| Crystal | System | Functional | Remark | Initial-state Ga 1s binding-energy shift (relative to its element's mean in the defect-free film) [eV] | Initial-state Ga 1s binding-energy shift (relative to the same atom without the defect) [eV] |
|---|---|---|---|---|---|
| melt-quenched amorphous InGaZnO4 (quench rate 3 K/ps) | Ga atom (bonded to 5 O; 3.58 Å from the defect) at an O vacancy holding one H (charge -1; as H on metal; the missing O was bonded to 1 In, 1 Ga and 2 Zn; nearest metals Zn at 1.6 Å, Zn at 1.9 Å, Ga at 2.2 Å, In at 2.6 Å and Ga at 3.0 Å) | r2SCAN meta-GGA | not checked against measurements; a learned potential made the glass; metals trap two of the electrons, and in HSE06 such forms are almost never as stable as charge +1; without the cell's charged background, about 0.2 eV higher per unit of positive charge; with the core hole its sign may differ | -0.21 | 0.17 |